compound, space group, case, theory, result
Ti₂Si₃C₅, #160, "under biaxial strain of +2.4% in the (0001) plane, other dimensions fixed", PET-OMat-S (machine-learned potential), "energy relative to the unstrained cell 17.73 meV/atom; mean in-plane stress, positive in tension 9.673 GPa"
sodium orthostannate (Na₄SnO₄), #2, -3% uniaxial strain parallel to [001], PBEsol, "energy relative to the unstrained cell 2.242 meV/atom; uniaxial stress, positive in tension -1.553 GPa"